At the r²SCAN level, a neutral Se vacancy in Tm4As3Se (I4/mmm) (Se-rich) shows a defect formation energy of 4.88 eV. At the r²SCAN level, a neutral Mn vacancy in ZrMnGe (Pnma) (Mn-rich) shows a defect formation energy of 1.72 eV. At the r²SCAN level, a neutral V_N center in In₂NY₆ (Fm3̄m) (N-rich regime) shows a defect formation energy of 3.98 eV. According to r²SCAN, a neutral Zn vacancy in CdZn4S5 (R3m) (Zn-rich) has a defect formation energy of 4.21 eV. According to r²SCAN, a neutral V_O center in pyrochlore Mn₂O₇Y₂ (O-rich regime) has a defect formation energy of 3.22 eV. At the r²SCAN level, a neutral V_Ta center in Ge₃Ta₅ (I4/mcm) (Ta-rich regime) shows a defect formation energy of 2.10 eV. At the r²SCAN level, a neutral V_S center in olivine-type Lu₂S₄Zn (S-rich regime) shows a defect formation energy of 4.14 eV. According to r2SCAN+rVV10, a neutral V_Te center in Ag₂GaInSe₂Te₂ (C2) (Te-rich regime) has a defect formation energy of 2.03 eV. According to r²SCAN, a neutral V_Zr center in O₁₀Sr₄Zr₃ (Pbca) (Zr-rich regime) has a defect formation energy of 15.67 eV. At the r²SCAN level, a neutral V_O center in IrO₈Ru₃ (Immm) (O-rich regime) shows a defect formation energy of 3.92 eV. According to r2SCAN+rVV10, a neutral Ge vacancy in GeTe2 (I-42d) (Ge-rich) has a defect formation energy of 1.11 eV. At the r2SCAN+U level, a neutral V_W center in LiMoO₁₁P₂W (Cm) (W-rich regime) shows a defect formation energy of 11.36 eV. According to r²SCAN, a neutral V_O center in aluminium orthoborate (AlBO₃) (Cc) (O-rich regime) has a defect formation energy of 5.77 eV. According to r2SCAN+rVV10, a neutral V_Te center in Sb₂Sn₂Te₅ (P3̄m1) (Te-rich regime) has a defect formation energy of 1.74 eV. At the r²SCAN level, a neutral V_Co center in Heusler AlCo₂Ti (Fm3̄m) (Co-rich regime) shows a defect formation energy of 1.51 eV. According to r²SCAN, a neutral N vacancy in NbMoN2 (Pmmn) (N-rich) has a defect formation energy of 0.25 eV.